DFT results

According to transition-state theory on r2SCAN+rVV10, the reaction Hacac → acac* + H* (by O-H scission, with the H going to the surface's N; Hacac = acetylacetone (enol)) on bare c-TaN(100) (distorted) (10 Pa gas pressure, 1.54 nm² cell) (remark: this method missed its lab check on sticking probabilities; a lower path may exist; a structure isn't fully relaxed; its electronic state is in doubt; the ideal slab's distortion is peculiar to this cell; the product can fall back, so it assumes a further step that takes 1 s) has a log10 of net reaction events per site per second at 150 °C, disregarding competing reactions of -2.6, a log10 of net reaction events per site per second at 250 °C, disregarding competing reactions of 0.1, a log10 of net reaction events per site per second at 350 °C, disregarding competing reactions of 0.3 and a log10 of net reaction events per site per second at 450 °C, disregarding competing reactions of 0.3.

According to transition-state theory on optB88-vdW//r2SCAN+rVV10, the reaction Mo(CO)6 → Mo(CO)5* + CO at a full inhibitor layer of octylphosphonic acid (bound by OctPO3H2 → OctPO3H2*; 4.5 per nm²), less one molecule per cell, on OH-terminated amorphous Al₂O₃ (7.2 OH nm⁻²) (10 Pa gas pressure, 1.11 nm² cell) (remark: not checked against measurements; a higher saddle may lie on the way; an unconfirmed saddle; one patch of a glass that a learned potential made; the reference layer relaxed to a lower form; the separated products may be too high; the slab has a lower form; with estimated vibrations) has a log10 of net reaction events per site per second at 150 °C, disregarding competing reactions of -19.8, a log10 of net reaction events per site per second at 250 °C, disregarding competing reactions of -16.1 and a log10 of net reaction events per site per second at 350 °C, disregarding competing reactions of -13.5.

According to transition-state theory on optB88-vdW//r2SCAN+rVV10, the reaction O-H* + InMe3 → O-InMe2* + CH4 (InMe3 = trimethylindium) at a full inhibitor layer of (dimethylamino)trimethylsilane (bound by SiMe3(NMe2) + H* → SiC3H9* + C2H7N; 2.5 per nm²) on OH-terminated amorphous HfO₂ (6.7 OH nm⁻²) (10 Pa gas pressure, 1.19 nm² cell) (remark: not checked against measurements; one patch of a glass that a learned potential made; with estimated vibrations) has a log10 of net reaction events per site per second at 150 °C, disregarding competing reactions of -1.8, a log10 of net reaction events per site per second at 250 °C, disregarding competing reactions of -2.2 and a log10 of net reaction events per site per second at 350 °C, disregarding competing reactions of -2.4.

According to transition-state theory on optB88-vdW//r2SCAN+rVV10, the reaction N-H* + Hf(OtBu)4 → N-Hf(OtBu)3* + tBuOH (Hf(OtBu)4 = tetrakis(tert-butoxo)hafnium) on amorphous Si₃N₄ with F and NH surface densities of 4.3 and 4.3 nm⁻², respectively (10 Pa gas pressure, 1.16 nm² cell) (remark: r2SCAN+rVV10 missed its lab check on sticking probabilities; crowded by its periodic images; its edge-sharing tetrahedra may be unusually reactive; one patch of a glass that a learned potential made; the slab has a lower form) has a log10 of net reaction events per site per second at 150 °C, disregarding competing reactions of 3.6, a log10 of net reaction events per site per second at 250 °C, disregarding competing reactions of 3.0, a log10 of net reaction events per site per second at 350 °C, disregarding competing reactions of 1.7 and a log10 of net reaction events per site per second at 450 °C, disregarding competing reactions of 0.8.

According to transition-state theory on r2SCAN+rVV10, the reaction Hf(OiPr)4 → Hf(OiPr)3* + OiPr* (Hf(OiPr)4 = tetraisopropoxohafnium) at a full inhibitor layer of butanethiol (bound by BuSH → C4H9S* + ½ H2; 6.1 per nm²) on W (110), bare (10 Pa gas pressure, 1.48 nm² cell) (remark: not checked against measurements; a structure isn't fully relaxed; from a constrained structure, not a true saddle; the final products' energy is unknown; with estimated vibrations) has a log10 of net reaction events per site per second at 150 °C, disregarding competing reactions of -105.2, a log10 of net reaction events per site per second at 250 °C, disregarding competing reactions of -86.2 and a log10 of net reaction events per site per second at 350 °C, disregarding competing reactions of -73.3.

At the transition-state theory on r2SCAN+rVV10 level, the reaction Mo(C6H6)2 → Mo(C6H6)* + C6H6 on wz-CoO(0001) with 5.7 bridging OH nm⁻², as a model of the native oxide on cobalt (10 Pa gas pressure, 1.40 nm² cell) (remark: this method missed its lab check on sticking probabilities; a lower path may exist; a structure isn't fully relaxed) shows a log10 of net reaction events per site per second at 150 °C, disregarding competing reactions of -2.3, a log10 of net reaction events per site per second at 250 °C, disregarding competing reactions of -1.9, a log10 of net reaction events per site per second at 350 °C, disregarding competing reactions of -1.5 and a log10 of net reaction events per site per second at 450 °C, disregarding competing reactions of -1.2.

According to transition-state theory on optB88-vdW//r2SCAN+rVV10, the reaction Ru(EtCp)* + H2 → RuH(EtCp)* + H* (with that H on an atom that held the fragment) on amorphous WO3 with 4.1 OH per nm² (a model of tungsten's native oxide), carrying the product of O-H* + Ru(EtCp)(NC4H4) → O-Ru(EtCp)* + pyrrole (1.46 nm² cell, gas at 10 Pa) (remark: not checked against measurements; includes a rearrangement of the surface; one patch of a glass that a learned potential made; the product can fall back, so it assumes a further step that takes 1 s; the reference surface relaxed to a lower form) has a log10 of net reaction events per site per second at 150 °C, disregarding competing reactions of -17.4, a log10 of net reaction events per site per second at 250 °C, disregarding competing reactions of -16.0, a log10 of net reaction events per site per second at 350 °C, disregarding competing reactions of -15.1 and a log10 of net reaction events per site per second at 450 °C, disregarding competing reactions of -14.4.

According to transition-state theory on r2SCAN+rVV10, the reaction O-[C6H11]* + Ru(EtCp)2 → O-Ru(EtCp)* + [C6H11]EtCp (Ru(EtCp)2 = bis(ethylcyclopentadienyl)ruthenium) at a full inhibitor layer of 3-hexyne (bound by hexyne + H* → C6H11*; 3.1 per nm²), less one molecule per cell, on TiN(111), with a full layer of O in the places of the next N, and H on one O in three (1.62 nm² cell, gas at 10 Pa) (remark: not checked against measurements; a surface atom is drawn up, over an unknown barrier; from a constrained structure, not a true saddle; other bonds change too; the final products' energy is unknown; with estimated vibrations) has a log10 of net reaction events per site per second at 150 °C, disregarding competing reactions of -58.9, a log10 of net reaction events per site per second at 250 °C, disregarding competing reactions of -47.8 and a log10 of net reaction events per site per second at 350 °C, disregarding competing reactions of -40.3.